compound & symmetry & system & measured & method & remark & result \\
\hline
ZrWTe4 & Pc, No. 7 & - & - & r²SCAN & - & N(E) within ~0.4 eV of E_F 0.511 states/eV per atom \\
BaSrCoNiO5 & Pmmm, No. 47 & at 2 GPa & - & PET-OMat-S (machine-learned potential) & - & volume per atom 13.2 A^3/atom \\
SrAl2ZrO6 & P4/mmm, No. 123 & - & - & SCAN & - & hole eff. mass (directional harmonic avg.) 0.810 m_e \\
alpha-cristobalite SiO2 & - & - & SiO2 (amorphous, fused silica): band gap 9.0 eV (298 K) & PBE+D2 & - & calculated electronic band gap 5.62 eV \\
InSbSeTe2 & - & sheet, on the lattice of BiSbSeTe2 & - & HSE06 & - & electron affinity χ 4.74 eV \\
FeNbO4 & Cmmm, No. 65 & - & - & PBEsol & not the ground state & magnetization M 0.81 Bohr magnetons per atom \\
MgZnTe2 & R3m & -1.5% uniaxial strain along [11-20] & - & PBEsol & - & volume per atom 30.4 A^3/atom \\
Mo2AlCu & Pmm2, No. 25 & at 8 GPa & - & PBE & - & calculated electronic band gap 0.00 eV \\
HgSTe4 & Pmmn, No. 59 & - & - & r²SCAN & - & longest center-to-vertex distance in the Hg coordination polyhedron 3.195 angstrom \\
CuNbO3 & R-3c, No. 167 & (0001) biaxial strain, ε = +2% & - & PBE & - & lattice parameter a 5.314 angstrom; c-axis length 14.07 angstrom; density 5.920 g/cm3; mean nearest-neighbour distance 2.030 angstrom; shortest O–neighbor distance in the first coordination shell 2.029 angstrom; longest center-to-vertex distance in the O coordination polyhedron 2.034 angstrom \\
cubic SrTiO3 & - & (001) biaxial strain, ε = +0.8% & - & LDA & doubtful & lowest ω_opt(Γ) (< 0 if imaginary) -89.53 cm^-1 \\
MoRh & R-3m & - & - & PBEsol & - & density 11.50 g/cm3; mean nearest-neighbour distance 2.721 angstrom; lattice parameter a 2.721 angstrom; c-axis length 13.43 angstrom; ⟨d_NN⟩ (Rh site, 12-fold coordination) 2.728 angstrom \\